First-principles data

Y₂S₃ (C2/m, monoclinic) by r²SCAN → magnetic moment per atom 0.00 Bohr magnetons per atom
ThPd₃ (Pm-3m, cubic) by r²SCAN → magnetic moment per atom 0.00 Bohr magnetons per atom
inverse Heusler Mn₂CoSi (F-43m, cubic) by r²SCAN → magnetic moment per atom 0.75 Bohr magnetons per atom
Rb₂CoPd₂S₄ (C2/m, monoclinic) by HSE06 → magnetic moment per atom 0.00 Bohr magnetons per atom
kagome FeSn (P6/mmm, hexagonal) by r²SCAN → magnetic moment per atom 1.20 Bohr magnetons per atom
Ge₂Sb₂Se₅ (P-3m1, trigonal) by rev-vdW-DF2 → magnetic moment per atom 0.00 Bohr magnetons per atom
Sr₂YOsO₆ (P4/mnc, tetragonal) by r²SCAN → magnetic moment per atom 0.00 Bohr magnetons per atom
FeAlCrO4 (Imma) by HSE06 → magnetic moment per atom 0.14 Bohr magnetons per atom
ZrCo₂Si₂ (I4/mmm, tetragonal) by revTPSS → magnetic moment per atom 0.00 Bohr magnetons per atom
antifluorite Rb₂O by r2SCANh → magnetic moment per atom 0.00 Bohr magnetons per atom
Cs₂CuMnCl₆ (I4/mmm, tetragonal) by r²SCAN → magnetic moment per atom 0.40 Bohr magnetons per atom
Ni2SnGe (Pbcm) by r²SCAN → magnetic moment per atom 0.00 Bohr magnetons per atom
K₂Zr(BO₃)₂ (R-3m, rhombohedral) by r²SCAN → magnetic moment per atom 0.00 Bohr magnetons per atom
SrRu₃O₉ (C2/m, monoclinic) by r²SCAN → magnetic moment per atom 0.00 Bohr magnetons per atom
Mg8Mn3O11 (R-3m) by r2SCAN+U → magnetic moment per atom 0.00 Bohr magnetons per atom
Ti₂VPt₅ (P4/mmm, tetragonal) by r²SCAN → magnetic moment per atom 0.00 Bohr magnetons per atom
CaLa2Ag4Zn2Al5 (Immm) by r²SCAN → magnetic moment per atom 0.00 Bohr magnetons per atom
K2Cu(CO3)2 (Fdd2) by r2SCAN+U → magnetic moment per atom 0.09 Bohr magnetons per atom
α-NaMnO₂ by r2SCAN+U+rVV10 → magnetic moment per atom 0.00 Bohr magnetons per atom
Tm4Si2O7S3 (I41/amd) by HSE06 (remark: 4f moments left out) → magnetic moment per atom 0.00 Bohr magnetons per atom
Sc₄AuCd₃ (P4/mmm, tetragonal) by r²SCAN → magnetic moment per atom 0.00 Bohr magnetons per atom
CaSeO4 (I41/a) by r2SCAN+rVV10 → magnetic moment per atom 0.00 Bohr magnetons per atom
YbCuW2O8 (P2/c) by r2SCAN+U (remark: the magnetic order is undecided) → magnetic moment per atom 0.08 Bohr magnetons per atom
cubic double perovskite Ba₂YbTaO₆ by r²SCAN (remark: the magnetic order is undecided) → magnetic moment per atom 0.10 Bohr magnetons per atom